Computed values

With r2SCAN, we obtain for CuCoCl<sub>3</sub>I (P1) a magnetic moment of 0.67 Bohr magnetons per atom. Calculations on RuFeIr<sub>4</sub> (Pmmm) with r2SCAN yield a magnetic moment of 0.44 Bohr magnetons per atom. With SOGGA, we obtain for FeCo<sub>2</sub>NiPd (P-1) a magnetic moment of 1.39 Bohr magnetons per atom. With r2SCAN, we obtain for a (110) slab of Mg<sub>3</sub>Sc<sub>4</sub>Rh (P4/mmm) (6.9 Å thick) (remark: doubtful: the cells may be in different spin or electronic states, so their differences needn't come from the stated change) a magnetic moment of 0.05 Bohr magnetons per atom. Calculations on a (110) slab of SrCoTeO<sub>5</sub> (C2/c) (10.4 Å thick) with r2SCAN+rVV10 yield a magnetic moment of 0.38 Bohr magnetons per atom. With HSE06, we obtain for a (110) film of Zr3Fe2Rh (about 9 Å thick ({110} on the underlying cubic axes), with Ni for the outermost Fe) a magnetic moment of 0.11 Bohr magnetons per atom. With LDA, we obtain for a (100) slab of Pu<sub>2</sub>Rh<sub>2</sub>In (P4/mbm) (11.1 Å thick) a magnetic moment of 1.98 Bohr magnetons per atom. With N12, we obtain for Ru4FeGa5 (P4/mmm) a magnetic moment of 0.11 Bohr magnetons per atom. With LDA, we obtain for nickel a magnetic moment of 0.58 Bohr magnetons per atom. In experiments on it, the saturation moment per atom is 0.6 μB (bulk). With BEEF-vdW, we obtain for Fe<sub>4</sub>Pt<sub>4</sub>Ni (I4/mmm) a magnetic moment of 1.49 Bohr magnetons per atom. Calculations on Fe<sub>3</sub>Co<sub>6</sub>NiPd<sub>5</sub> (Cm) with r2SCAN yield a magnetic moment of 1.50 Bohr magnetons per atom. Calculations on a (100) slab of TaCo<sub>5</sub> (Cmmm) (3.6 Å thick) with PBEsol yield a magnetic moment of 0.96 Bohr magnetons per atom. Calculations on Fe2NiB2 (Immm) with PBEsol yield a magnetic moment of 0.73 Bohr magnetons per atom. With PBEsol, we obtain for TaNbCo<sub>4</sub>Ga<sub>2</sub> (P4/mmm) a magnetic moment of 0.49 Bohr magnetons per atom. Calculations on a (110) slab of Ru<sub>2</sub>CoCuAl<sub>4</sub> (P4mm) (6.3 Å thick) with PBEsol yield a magnetic moment of 0.02 Bohr magnetons per atom. With HSE06, we obtain for a (001) slab of cerium fluorosulfide (P4/nmm) (13.8 Å thick) (remark: doubtful: the cells may be in different spin or electronic states, so their differences needn't come from the stated change) a magnetic moment of 0.33 Bohr magnetons per atom. With LDA, we obtain for IrCo (P-6m2) a magnetic moment of 0.77 Bohr magnetons per atom. With r2SCAN+D3(BJ), we obtain for the (001) surface of FrVTe2 (C2/c) (5.6 Å film) a magnetic moment of 0.50 Bohr magnetons per atom. Calculations on plutonium triiodide (Cmcm) with r2SCAN+D3(BJ) yield a magnetic moment of 1.25 Bohr magnetons per atom. Calculations on a (11-20)-cut slab of Co<sub>2</sub>Ni<sub>7</sub> (roughly 8 Å in thickness, a {211} face of the cubic parent, outermost nickel substituted with copper) with optB88-vdW yield a magnetic moment of 0.73 Bohr magnetons per atom. With PBEsol, we obtain for CeRh2Ge2 (I4/mmm) (remark: doubtful) a magnetic moment of 0.12 Bohr magnetons per atom. With PBEsol, we obtain for a (010)-cut slab of Ba<sub>3</sub>Au<sub>4</sub> (around 12 angstroms thick, outermost gold swapped out for nickel) a magnetic moment of 0.02 Bohr magnetons per atom. Calculations on Co4Ni (C2/m) with MS-PBEl yield a magnetic moment of 1.56 Bohr magnetons per atom. Calculations on a (0001)-cut slab of MnPt<sub>2</sub>Ni<sub>9</sub> (roughly 12 Å in thickness, a {111} face of the cubic parent, outermost nickel substituted with cobalt) with HISS yield a magnetic moment of 1.33 Bohr magnetons per atom.